Calculated properties

Within DFT (LDA), anatase TiO2 with 3 B for Ti and 1 interstitial B in 16 formula units (lowest arrangement found, stress-free, space group P1) (remark: not checked against measurements) is found to have a computed band gap of 2.70 eV.
a bilayer of ZrSSe (S-Zr-Se from the bottom) in AbC AbC stacking (sites labeled bottom to top, uppercase for anions and lowercase for cations) was studied in HSE06 on r2SCAN+rVV10 geometries (remark: not checked against measurements), where its computed band gap equals 1.39 eV.
Within HSE06 on r2SCAN+rVV10 geometries, wurtzite GaN with Mg on 25% of the cation sites and Ge on 25% of the cation sites (stress-free, one quasi-random Ga24Mg12Ge12N48 cell, uniform polarization reversal through the layered hexagonal structure) is found to have a computed band gap (at the transition state) of 1.95 eV.
BaTiO₃ perovskite, 1 Ba replaced by K and 1 Ti replaced by Nb, 8 formula units (single SQS, zero stress, space group Cm) was studied in DFT (LDA) (remark: not checked against measurements), where its computed band gap equals 1.98 eV.
polar orthorhombic (Pca21) Hf0.75Zr0.25O2 with La on 6.25% of the cation sites and compensating vacancies on 1.56% of the O sites (stress-free, one quasi-random Hf23Zr7La2O63 cell) was studied in HSE06 on r2SCAN+rVV10 geometries (remark: not checked against measurements), where its computed band gap (counting any defect levels) equals 5.07 eV.
α-PbO2-type TiO2 with 4 Sb for Ti and 1 Ti vacancy in 12 formula units (relaxed to zero stress, lowest-energy configuration sampled, SG P1) was studied in HSE06 on r2SCAN+rVV10 geometries (remark: not checked against measurements; the α-PbO2-type cell's phonons weren't tested), where its computed band gap equals 4.07 eV.
Within HSE06 on r2SCAN+rVV10 geometries, ZnO (wurtzite), Si content 2.08% of cation sites, compensating cation vacancies 2.08% of cation sites (0 GPa, one Zn₄₆SiO₄₈ quasirandom supercell, spatially uniform +P to −P switching through P6_3/mmc) is found to have a computed band gap (at the transition state) of 2.49 eV.
Within HSE06 on r2SCAN+rVV10 geometries, AlN (wurtzite), Zn content 12.5% and W content 4.17% of cation sites (0 GPa, one Al₄₀Zn₆W₂N₄₈ quasirandom supercell, spatially uniform +P to −P switching through P6_3/mmc) is found to have a computed band gap (at the transition state) of 1.24 eV.
Within HSE06 on r2SCAN+rVV10 geometries, the antipolar Pbca phase of Hf₀.₂₅Zr₀.₇₅O₂ with Sr substituted on 6.25% of the cation sites and 3.12% of the O sites vacant for charge compensation (fully relaxed Zr₂₃Hf₇Sr₂O₆₂ supercell, one special quasi-random structure) (remark: not checked against measurements) is found to have a computed band gap (counting any defect levels) of 5.32 eV.
Within DFT-HSE06, tetragonal (P42/nmc) Hf0.5Zr0.5O2 with Ga on 6.25% of the cation sites and P on 6.25% of the cation sites (stress-free, one quasi-random Hf14Zr14Ga2P2O64 cell) (remark: not checked against measurements; the tetragonal cell is distorted, and is tetragonal only on average) is found to have a computed band gap (counting any defect levels) of 5.83 eV.
Within r2SCAN+rVV10, a perovskite BaZrO₃ supercell of 8 formula units with 2 Zr replaced by Sc and 1 O removed (lowest-energy config. found, stress = 0, SG P4/mmm) (remark: not checked against measurements; its symmetry isn't settled) is found to have a computed band gap of 3.15 eV.
the polar Pca2₁ phase of HfO₂ with 6.25 cat.% Lu and compensating vacancies on 1.56% of O sites (epitaxially strained to the (111) plane of the polar phase at -2% biaxial strain, in its own lowest-energy orientation, single Hf₃₀Lu₂O₆₃ SQS) was studied in r2SCAN+rVV10 (remark: not checked against measurements), where its computed band gap (counting any defect levels) equals 3.75 eV.
Within HSE06 on r2SCAN+rVV10 geometries, an α-In₂Se₃-type monolayer of AlInTe₃ (Te-Al-Te-In-Te from the bottom) (reversed state with the fourfold cation uppermost, in-plane lattice held at the polar value, polar state having the fourfold cation beneath) (remark: not checked against measurements) is found to have a computed band gap of 1.62 eV.
Within HSE06 on r2SCAN+rVV10 geometries, wurtzite GaN with Be on 25% of the cation sites and Zr on 25% of the cation sites (stress-free, one quasi-random Ga24Be12Zr12N48 cell, lowest unconstrained path found for polarization reversal in 48 formula units) is found to have a computed band gap (at the transition state) of 2.41 eV.